First-principles data

Q: What does r2SCAN+U give for rhombohedral NaBiMn2O6 (No. 146)?
A: The largest atomic magnetic moment is 2.73 μ_B, the spontaneous magnetization is 0.65 T, the Fermi-level spin polarization magnitude is 100 % and the ferromagnetic stabilization energy relative to the lowest competing magnetic order is 10 meV per magnetic atom.

Q: What does r²SCAN give for tetragonal CsCu2F7 (No. 123)?
A: The largest atomic magnetic moment is 1.08 μ_B, the spontaneous magnetization is 0.00 T and the ferromagnetic stabilization energy relative to the lowest competing magnetic order is -328 meV per magnetic atom.

Task: estimate the r²SCAN result for monoclinic Mn(OH)3·H2O (No. 7).
Answer: largest atomic magnetic moment 3.30 μ_B, spontaneous magnetization 0.00 T and ferromagnetic stabilization energy relative to the lowest competing magnetic order -4 meV per magnetic atom

Q: What does r2SCAN+U give for monoclinic NaCrF4 (No. 14)?
A: The largest atomic magnetic moment is 2.36 μ_B, the spontaneous magnetization is 0.00 T and the ferromagnetic stabilization energy relative to the lowest competing magnetic order is -4 meV per magnetic atom.

Task: estimate the r2SCAN+U result for tetragonal NaFeF4 (No. 88).
Answer: largest atomic magnetic moment 3.94 μ_B, spontaneous magnetization 0.00 T and ferromagnetic stabilization energy relative to the lowest competing magnetic order -10 meV per magnetic atom

Q: What does r²SCAN give for orthorhombic CaMn2N2 (No. 44)?
A: The largest atomic magnetic moment is 2.91 μ_B, the spontaneous magnetization is 0.00 T and the ferromagnetic stabilization energy relative to the lowest competing magnetic order is -185.5 meV per magnetic atom.

Q: What does HSE06 give for rhombohedral CaN (No. 166)?
A: The largest atomic magnetic moment is 0.93 μ_B, the spontaneous magnetization is 0.00 T and the ferromagnetic stabilization energy relative to the lowest competing magnetic order is -13 meV per magnetic atom.

Q: What does PBE give for orthorhombic Eu2GeS4 (No. 40)?
A: The largest atomic magnetic moment is 6.77 μ_B, the spontaneous magnetization is 0.93 T and the ferromagnetic stabilization energy relative to the lowest competing magnetic order is 1.5 meV per magnetic atom.